DFT results

Compound & Space group & Case & Theory & Quadrupole coupling constant C$_{Q}$(²⁷Al) [MHz] & net spin within the atom's Voronoi cell [electrons] \\
\hline
wurtzite AlN & P6$_{3}$mc & Tc incorporated on the Al sublattice (TcAl), charge +2, spin 1, about C3v symmetry, nucleus: Al with 4 N at 1.87 to 1.96 Å, 3.19 Å from the atom with the most spin, mean of 3 alike & r2SCAN on HSE06 geometries & 6.70 & 0.011 \\